TaNiB2 (space group Pnma), (001) surface, no spin by DFT-PBEsol => work function φ 4.5 eV